DFT results

## Ni6V2O9 (C2/m), (001) surface
r2SCAN results
E<sub>surf</sub>: 1.21 J m-2

## rhombohedral ScTi<sub>2</sub>B<sub>6</sub>(11-23) surface (R-3m)
r2SCAN results
E<sub>surf</sub>: 3.02 J m-2

## triclinic CsBaSr<sub>2</sub>Mg<sub>7</sub>Al<sub>9</sub>N<sub>16</sub>(100) surface (P1)
r2SCAN results
remark: may be polar
E<sub>surf</sub>: 1.44 J m-2

## rhombohedral Sc<sub>6</sub>Cu<sub>6</sub>Be<sub>14</sub>Zn<sub>3</sub>(0001) surface (R-3m)
r2SCAN results
E<sub>surf</sub>: 1.93 J m-2

## orthorhombic LaVO<sub>3</sub>(001) surface
r2SCAN results
E<sub>surf</sub>: 1.38 J m-2

## monoclinic In<sub>2</sub>GaN<sub>3</sub>(33-1) surface (Cm)
r2SCAN results
E<sub>surf</sub>: 1.63 J m-2

## orthorhombic KCu<sub>2</sub>NbS<sub>4</sub>(010) surface (Ama2)
r2SCAN results
E<sub>surf</sub>: 0.13 J m-2

## AgCuSiSe3 (Cc), (010) surface
r2SCAN results
E<sub>surf</sub>: 0.34 J m-2

## CaMo2O7 (P21), (010) surface
r2SCAN results
E<sub>surf</sub>: 0.18 J m-2

## GeSi3O8 (Cc), (010) surface
r2SCAN results
E<sub>surf</sub>: 1.94 J m-2

## tetragonal Cs<sub>2</sub>Cu<sub>6</sub>S<sub>5</sub>(105) surface (I4/mmm)
r2SCAN results
remark: perhaps lowered by a distortion
E<sub>surf</sub>: 0.29 J m-2

## hexagonal CsHf<sub>3</sub>Te<sub>3</sub>(21-30) surface (P6<sub>3</sub>/m)
r²SCAN+rVV10 results
E<sub>surf</sub>: 0.27 J m-2

## rhombohedral KNbSe<sub>2</sub>(01-12) surface (R3m)
r²SCAN+rVV10 results
remark: perhaps lowered by a distortion
E<sub>surf</sub>: 0.53 J m-2

## V2WAu2C2 (P63/mmc), (0001) surface
r2SCAN results
E<sub>surf</sub>: 0.93 J m-2

## orthorhombic ZrNiSi(210) surface (Pnma), NSP calculation
r2SCAN results
E<sub>surf</sub>: 2.10 J m-2

## orthorhombic Mg<sub>2</sub>TiO<sub>4</sub>(121) surface (Pnma)
r2SCAN results
remark: perhaps lowered by a distortion
E<sub>surf</sub>: 1.26 J m-2

## tetragonal BeGaSiBN<sub>4</sub>(102) surface (I-4)
r2SCAN results
E<sub>surf</sub>: 2.39 J m-2

## monoclinic Y<sub>4</sub>Fe<sub>2</sub>O<sub>9</sub>(11-1) surface (P2<sub>1</sub>/c)
r2SCAN results
E<sub>surf</sub>: 1.16 J m-2

## hexagonal Mg<sub>2</sub>PtIn(11-26) surface (P6<sub>3</sub>/mmc)
r2SCAN results
E<sub>surf</sub>: 1.03 J m-2

## V5S8 (C2/m), (010) surface
r2SCAN results
E<sub>surf</sub>: 0.67 J m-2

## monoclinic Ta<sub>3</sub>O<sub>6</sub>N(010) surface (Cc)
r²SCAN+rVV10 results
E<sub>surf</sub>: 1.26 J m-2

## CuScO3 (Pnma), (100) surface
r2SCAN results
E<sub>surf</sub>: 1.56 J m-2

## tetragonal Cu<sub>2</sub>ZrO<sub>4</sub>(114) surface (I4<sub>1</sub>/a)
r²SCAN+U results
E<sub>surf</sub>: 1.74 J m-2

## TlScTe2 (R-3m), (0001) surface
r²SCAN+rVV10 results
remark: may be polar
E<sub>surf</sub>: 0.69 J m-2

## triclinic Cu(NO<sub>3</sub>)<sub>2</sub>(001) surface (P-1)
r²SCAN+U+rVV10 results
remark: perhaps lowered by a distortion
E<sub>surf</sub>: 0.19 J m-2

## cubic Zr<sub>6</sub>In<sub>2</sub>N(211) surface (Fm-3m)
r2SCAN results
E<sub>surf</sub>: 1.72 J m-2

## Ba2Sc2O5 (Cmmm), (010) surface
r2SCAN results
E<sub>surf</sub>: 0.80 J m-2

## orthorhombic As<sub>4</sub>S<sub>3</sub>(010) surface (Pnma)
r²SCAN+rVV10 results
E<sub>surf</sub>: 0.16 J m-2

## low-temperature tetragonal La<sub>2</sub>NiO<sub>4</sub>(112) surface
r2SCAN results
E<sub>surf</sub>: 1.11 J m-2

## triclinic Hf<sub>32</sub>O<sub>15</sub>N<sub>32</sub>(1-11) surface (P1)
r2SCAN results
E<sub>surf</sub>: 1.49 J m-2

## D022 TaGa<sub>3</sub>(110) surface
r2SCAN results
E<sub>surf</sub>: 1.27 J m-2

## rhombohedral CrSn<sub>6</sub>Ge<sub>6</sub>Te<sub>13</sub>(21-31) surface (R3)
r2SCAN results
E<sub>surf</sub>: 0.23 J m-2